Task: estimate the PBEsol ΔSCF on r²SCAN+rVV10 geometries result for a surface Al atom (bonded to 3 O, and to N of the adsorbate; 0.3 Å above the adsorbate-free surface's top heavy atom; one of 2 alike) beside intact adsorbed SiMe2(NMe2)2 on clean α-Al$_2$O$_3$(0001) (adsorbate coverage of 0.73 per nm²) (remark: its lab check passed, but had no case like this; its calibration, in a metal, may not carry over; at best metastable, as a reacted form is lower).
Answer: core-level Al 2p3/2 binding energy (from the vacuum level of the adsorbate-free surface, calibrated to one measured line) 78.19 eV

Task: estimate the RPBE ΔSCF on r²SCAN+rVV10 geometries result for a surface Al atom (bonded to 6 Ni and 4 Al, and to Cl of the adsorbate; 0.1 Å above the adsorbate-free surface's top heavy atom; one of 2 alike) beside reacted SiCl4 (split into Cl3Si (on Al and Ni) and Cl (on Al and Ni)) on bare NiAl(110) (coverage 1.08 per nm²) (remark: its lab check passed, but had no case like this; its calibration, in a metal, may not carry over; other products may be lower).
Answer: core-level Al 2p3/2 binding energy (from the Fermi level, calibrated to one measured line) 72.86 eV

Q: What does r²SCAN ΔSCF on r²SCAN+rVV10 geometries give for a surface Al atom (bonded to 4 N, and to Al of the adsorbate; 1.1 Å below the adsorbate-free surface's top heavy atom) beside intact adsorbed AlCl3 on clean (10$\bar{1}$0) surface of AlN (adsorbate coverage of 1.08 per nm²) (remark: its lab check passed, but had no case like this; its calibration, in a metal, may not carry over; at best metastable, as a reacted form is lower)?
A: The core-level Al 2p3/2 binding energy (from the vacuum level of the adsorbate-free surface, calibrated to one measured line) is 77.61 eV.

Task: estimate the r²SCAN ΔSCF on r²SCAN+rVV10 geometries result for a surface Al atom (bonded to 6 Ru and 4 Al, and to O of the adsorbate; 0.2 Å below the adsorbate-free surface's top heavy atom) beside intact adsorbed WOCl4 on clean (110) surface of RuAl (adsorbate coverage of 1.00 per nm²) (remark: its lab check passed, but had no case like this; its calibration, in a metal, may not carry over; at best metastable, as a reacted form is lower).
Answer: core-level Al 2p3/2 binding energy (from the Fermi level, calibrated to one measured line) 72.06 eV